zinc blende BN, Mg atom occupying a B lattice site neighboring a missing N atom, charge -1, spin 1/2, about Cs symmetry, nucleus: B with 3 N at 1.52 to 1.61 Å, 2.75 Å from the atom with the most spin, mean of 2 alike; PBEsol on HSE06 geometries; isotropic ¹¹B hyperfine coupling constant 48.4 MHz; b(¹¹B) (A∥ = a + 2b) 5.99 MHz; ¹¹B quadrupolar coupling constant C$_{Q}$ -0.70 MHz; atomic spin population (Voronoi partitioning) 0.086 electrons